According to DFT-LDA, Pt2PdSe6 (P-31m) (P-31m order with 33% unlike pairs) (remark: doubtful: it includes the strain energy of another functional's geometry) has a configurational energy relative to the ordered P-31m structure containing 67% unlike pairs of 5.664 meV atom⁻¹.

According to DFT-LDA, trigonal Ti2HfTe6 (P-31c) (remark: doubtful: it includes the strain energy of another functional's geometry) has a configurational energy relative to the ordered P-31m structure containing 67% unlike pairs of -0.355 meV atom⁻¹.

At the rigid-ion Morse (force field) level, trigonal Sn2TiO6 (P-31c) (remark: doubtful: a label or description may not fit the structure that was computed) shows a configurational energy relative to the ordered P-31m structure containing 67% unlike pairs of -69.53 meV atom⁻¹.

At the DFT-LDA level, trigonal Sn2ZrS6 (P-31c) (remark: doubtful: it includes the strain energy of another functional's geometry) shows a configurational energy relative to the ordered P-31m structure containing 67% unlike pairs of -1.048 meV atom⁻¹.

According to HSE06+D3(BJ), trigonal Li2TeCl6 (P-31c) (remark: doubtful: it includes the strain energy of another functional's geometry) has a configurational energy relative to the ordered P-31m structure containing 67% unlike pairs of -0.458 meV atom⁻¹.

According to WC, trigonal Li2TeF6 (P312) (remark: doubtful: it includes the strain energy of another functional's geometry) has a configurational energy relative to the ordered P-31m structure containing 67% unlike pairs of 52.05 meV atom⁻¹.